| Formula | Space group | Theory | Remark | Result |
|---|---|---|---|---|
| tetragonal HfGeO<sub>4</sub> | P4/nbm, tetragonal | GGA-PBEsol | - | lowest optical-branch frequency at the BZ center (negative for an imaginary mode) 124.0 cm⁻¹ |
| monoclinic Ag<sub>2</sub>HgGeSSe<sub>3</sub> | Cm, monoclinic | GGA-PBEsol | - | lowest optical-branch frequency at the BZ center (negative for an imaginary mode) 20.21 cm⁻¹ |
| La3Pt4Ge2 | C2/m | GGA-PBEsol | - | lowest optical-branch frequency at the BZ center (negative for an imaginary mode) 45.11 cm⁻¹ |
| SrAl2TiO6 | C2/c | MACE-MPA-0 (machine-learned potential) | - | lowest optical-branch frequency at the BZ center (negative for an imaginary mode) -34.74 cm⁻¹ |
| V4In2CN | P-3m1 | r²SCAN | - | lowest optical-branch frequency at the BZ center (negative for an imaginary mode) 68.81 cm⁻¹ |
| tetragonal Mg<sub>2</sub>HgZnS<sub>4</sub> | I-42m, tetragonal | GGA-PBEsol | - | lowest optical-branch frequency at the BZ center (negative for an imaginary mode) 49.87 cm⁻¹ |
| tetragonal Nb<sub>5</sub>Pt<sub>4</sub>Cu | P4/mmm, tetragonal | SevenNet-0 (machine-learned potential) | doubtful: it relaxed to a cell whose proportions differ from the given one's by over 8% | lowest optical-branch frequency at the BZ center (negative for an imaginary mode) 37.55 cm⁻¹ |
| tetragonal YTi<sub>2</sub>Ru<sub>3</sub> | P4/mmm, tetragonal | MACE-MPA-0 (machine-learned potential) | - | lowest optical-branch frequency at the BZ center (negative for an imaginary mode) 83.88 cm⁻¹ |
| monoclinic Sn<sub>3</sub>Ge<sub>2</sub>Se<sub>10</sub> | C2/m, monoclinic | rVV10 | - | lowest optical-branch frequency at the BZ center (negative for an imaginary mode) 28.53 cm⁻¹ |
| rhombohedral Co<sub>2</sub>CuSn<sub>4</sub> | R-3m, rhombohedral | MACE-MPA-0 (machine-learned potential) | - | lowest optical-branch frequency at the BZ center (negative for an imaginary mode) 70.65 cm⁻¹ |
| orthorhombic Ba<sub>3</sub>SnCl<sub>2</sub> | Immm, orthorhombic | GGA-PBEsol | - | lowest optical-branch frequency at the BZ center (negative for an imaginary mode) 47.45 cm⁻¹ |
| orthorhombic La<sub>3</sub>PSe<sub>2</sub> | Immm, orthorhombic | GGA-PBEsol | - | lowest optical-branch frequency at the BZ center (negative for an imaginary mode) 76.49 cm⁻¹ |
| triclinic Au<sub>2</sub>GeBi<sub>2</sub> | P-1, triclinic | SevenNet-l3i5 (machine-learned potential) | - | lowest optical-branch frequency at the BZ center (negative for an imaginary mode) 13.24 cm⁻¹ |
| MgTiZn2 | Fm-3m | GGA-PBEsol | - | lowest optical-branch frequency at the BZ center (negative for an imaginary mode) 140.3 cm⁻¹ |
| Ti3Ir2Zn3 | P-62m | GGA-PBEsol | - | lowest optical-branch frequency at the BZ center (negative for an imaginary mode) 95.05 cm⁻¹ |
| tetragonal Hf<sub>2</sub>Au<sub>2</sub>In | P4<sub>2</sub>/mnm, tetragonal | PET-OMat-S (machine-learned potential) | - | lowest optical-branch frequency at the BZ center (negative for an imaginary mode) 47.97 cm⁻¹ |
| rhombohedral Ru<sub>2</sub>PtAg | R3m, rhombohedral | GGA-PBEsol | - | lowest optical-branch frequency at the BZ center (negative for an imaginary mode) 66.78 cm⁻¹ |
| cubic VWCr<sub>2</sub> | Fm-3m, cubic | GGA-PBEsol | - | lowest optical-branch frequency at the BZ center (negative for an imaginary mode) 236.7 cm⁻¹ |
| monoclinic Zr<sub>2</sub>Ti<sub>3</sub>Ge<sub>4</sub> | P2<sub>1</sub>/c, monoclinic | SevenNet-0 (machine-learned potential) | - | lowest optical-branch frequency at the BZ center (negative for an imaginary mode) 74.28 cm⁻¹ |
| tetragonal In<sub>2</sub>GaTe<sub>2</sub>Se | I4mm, tetragonal | SevenNet-0 (machine-learned potential) | - | lowest optical-branch frequency at the BZ center (negative for an imaginary mode) 23.24 cm⁻¹ |
| cubic Mn<sub>3</sub>CoSi | P2<sub>1</sub>3, cubic | PET-OMat-S (machine-learned potential) | - | lowest optical-branch frequency at the BZ center (negative for an imaginary mode) 44.56 cm⁻¹ |
| tetragonal YPt<sub>3</sub>As | I4mm, tetragonal | GGA-PBEsol | - | lowest optical-branch frequency at the BZ center (negative for an imaginary mode) 91.01 cm⁻¹ |
| monoclinic Bi<sub>2</sub>STeI<sub>2</sub> | Pm, monoclinic | rVV10 | - | lowest optical-branch frequency at the BZ center (negative for an imaginary mode) 37.68 cm⁻¹ |
| tetragonal Ca<sub>6</sub>ZnAl | I4/mmm, tetragonal | PET-OMat-S (machine-learned potential) | - | lowest optical-branch frequency at the BZ center (negative for an imaginary mode) 65.76 cm⁻¹ |
| RhZn2Ga | P63/mmc | PET-OMat-S (machine-learned potential) | - | lowest optical-branch frequency at the BZ center (negative for an imaginary mode) 64.60 cm⁻¹ |
| BeCd2ZnS4 | R3m | GGA-PBEsol | - | lowest optical-branch frequency at the BZ center (negative for an imaginary mode) 33.79 cm⁻¹; mean electronic dielectric constant ε<sub>∞</sub> 6.087; static refractive index n(0) averaged over directions 2.467 |
| RbMnVBr6 | P312 | PET-OMat-S (machine-learned potential) | - | lowest optical-branch frequency at the BZ center (negative for an imaginary mode) 39.59 cm⁻¹ |
| orthorhombic Fe<sub>4</sub>Co<sub>3</sub>PtNi<sub>2</sub> | Amm2, orthorhombic | MACE-MPA-0 (machine-learned potential) | - | lowest optical-branch frequency at the BZ center (negative for an imaginary mode) 96.93 cm⁻¹ |
| tetragonal Ag<sub>8</sub>Sb | I4/mmm, tetragonal | GGA-PBEsol | - | lowest optical-branch frequency at the BZ center (negative for an imaginary mode) 77.24 cm⁻¹ |
| LaCuAlSi2 | I-4m2 | PET-OMat-S (machine-learned potential) | - | lowest optical-branch frequency at the BZ center (negative for an imaginary mode) 67.16 cm⁻¹ |
| monoclinic Sr<sub>3</sub>Au<sub>4</sub>Al<sub>2</sub> | C2/m, monoclinic | GGA-PBEsol | - | lowest optical-branch frequency at the BZ center (negative for an imaginary mode) 46.29 cm⁻¹ |
| tetragonal Nb<sub>2</sub>Rh<sub>3</sub>Zn | P4/mmm, tetragonal | GGA-PBEsol | - | lowest optical-branch frequency at the BZ center (negative for an imaginary mode) 94.14 cm⁻¹ |